Simulation summary

## 2H-aluminum nitride, substitutional Ge impurity at the Al site next to a substitutional Y impurity at the Al site, charge 0, spin 1/2, about C1 symmetry, nucleus: N with 3 Al at 1.87 to 1.92 Å and 1 Ge at 1.95 Å, 1.95 Å from the atom with the most spin
HSE06 results
remark: this charge is never the stable one
p-orbital spin population in the atom's PAW sphere: 0.073 electrons

## alpha-alumina (R$\bar{3}$c), substitutional Cl impurity at the O site next to a substitutional Ga impurity at the Al site, charge +2, spin 1/2, about C1 symmetry, nucleus: O with 4 Al at 1.90 to 2.10 Å, 2.34 Å from the atom with the most spin
HSE06 results
p-orbital spin population in the atom's PAW sphere: 0.275 electrons